{"compound": "baddeleyite-type hafnium oxide", "system": "diffusion of Hf-site Zr via Hf vacancies, path: the lowest for long-range travel along one line, charge -4", "method": "DFT-r2SCAN", "remark": "a rival form or path lies close; not checked against measurements", "energy barrier to migration with the cell volume changed hydrostatically by -1.5% [eV]": 3.068, "migration barrier E_m (ε_biaxial = -2%, (001) plane) [eV]": 3.075, "migration barrier E_m (ε_biaxial = +2%, (001) plane) [eV]": 3.069, "activation energy for migration with uniaxial stress along [100] giving -1% strain [eV]": 3.146, "activation energy for migration with uniaxial stress along [100] giving +1% strain [eV]": 3.139}